Within r²SCAN, triclinic BeInAl2AsSe4 (space group #1) is found to have a shear elastic modulus of 28 GPa and a modulus of elasticity of 71 GPa.

Within r²SCAN, tetragonal TaWCoPb (space group #129) is found to have a density of 14.00 g/cm3, an energy relative to competing phases of 117 meV/atom, a cohesive energy of the solid of 5.86 eV per atom and a DOS at EF of 0.41 per eV per atom.

trigonal Na2C12(BH4) (space group #156) was studied in r²SCAN+rVV10, where its atomic volume equals 9.1 Å³ per atom.

Within r²SCAN+rVV10, monoclinic Sr2Cu2MgTiS6 (space group #14) is found to have a density of 4.11 g/cm3, an energy relative to competing phases of 12 meV/atom and a cohesive energy of the solid of 4.67 eV per atom.

Within r²SCAN+rVV10, monoclinic Gd2MoO6 (space group #15) (remark: the magnetic order is undecided) is found to have a site magnetic moment (max.) of 6.84 Bohr magnetons, a saturation magnetic polarisation Js of 0.00 T and a magnetic energy difference ΔE = E_other − EFM (lowest-energy other order) of -2 meV per magnetic atom.

tetragonal Mn3Pt4Ga (space group #139) was studied in r²SCAN, where its shear elastic modulus equals 81 GPa and its modulus of elasticity equals 211 GPa.

Within r²SCAN, orthorhombic Sc2SiAs (space group #63) is found to have a shear elastic modulus of 62 GPa and a modulus of elasticity of 153 GPa.

Within r²SCAN+rVV10, triclinic MoSi7Se8S7Cl (100) (space group #1) is found to have a surface energy γ of 0.12 J m-2.

Within r²SCAN, orthorhombic Sr3GeO4(O2) (space group #60) is found to have an atomic volume of 14.9 Å³ per atom.

orthorhombic RaHfSe3 (space group #62) was studied in r²SCAN, where its density equals 7.13 g/cm3, its energy relative to competing phases equals -20 meV/atom and its cohesive energy of the solid equals 4.97 eV per atom.

orthorhombic Zr6GeN2Te (space group #59) was studied in PBEsol, where its atomic volume equals 17.1 Å³ per atom.

GdGe39SbTe8Se31 (space group P1) was studied in r²SCAN (remark: the magnetic order is undecided), where its total magnetic moment per atom equals 0.09 Bohr magnetons per atom.

cubic RbY3F10 (space group #225) was studied in r²SCAN, where its total magnetic moment per atom equals 0.00 Bohr magnetons per atom.

Within r²SCAN0, monoclinic RbK6Li5Ba5Zn6GeF36 (space group #8) is found to have an atomic volume of 13.3 Å³ per atom.

Within r²SCAN, monoclinic Ca4SnS5 (101) (space group #12) is found to have a surface energy γ of 0.42 J m-2.

Within HSE06, MgZnSeS (space group P3m1) is found to have a calculated VBM–CBM gap of 3.09 eV.

Within r²SCAN, cubic sodium bismuth sulfide (NaBiS2) (space group #227) is found to have a formation energy of -0.88 eV per atom.

cubic Ba4Sc3NpO12 (space group #229) was studied in r²SCAN, where its atomic volume equals 14.8 Å³ per atom.

tetragonal CsSrRu2Rh2Ge2As2 (space group #115) was studied in r²SCAN, where its shear elastic modulus equals 41 GPa and its modulus of elasticity equals 101 GPa.

Within r²SCAN+rVV10, orthorhombic Ta2FeCoGeSb (110) (space group #24) (treated as non-magnetic) (remark: may be polar) is found to have a surface energy γ of 2.70 J m-2.

Within r²SCAN+rVV10, orthorhombic Na2SnSe3 (space group #36) is found to have a total magnetic moment per atom of 0.00 Bohr magnetons per atom.

Cu3Sb (space group P21/c) was studied in r²SCAN, where its density equals 7.67 g/cm3, its energy relative to competing phases equals 71 meV/atom, its cohesive energy of the solid equals 3.49 eV per atom and its DOS at EF equals 0.35 per eV per atom.

tetragonal Rh2TlAs2 (space group #139) was studied in r²SCAN, where its density equals 8.71 g/cm3, its energy relative to competing phases equals 16 meV/atom, its cohesive energy of the solid equals 4.16 eV per atom and its DOS at EF equals 0.33 per eV per atom.

tetragonal Sc4AsSe3 (space group #139) was studied in r²SCAN+rVV10, where its atomic volume equals 20.2 Å³ per atom.